Computed values

V_O–2H complex near the SiO2/4H-SiC(11-20) interface, d_int = 0.6 Å (in a-SiO2, from interface #1) by r2SCAN (remark: one site in one model; the passivant doesn't stay bonded at the defect; involves a charge that breaks a bond of the interface's own; not checked against measurements) -> binding energy (positive if bound) relative to 2 separate atoms of interstitial H 2.1 Å into the amorphous SiO2 (Fermi level at mid-gap of 4H-SiC) 1.05 eV, binding energy (positive if bound) relative to 2 separate atoms of interstitial H 2.1 Å into the amorphous SiO2 (Fermi level at the CBM of 4H-SiC) -0.84 eV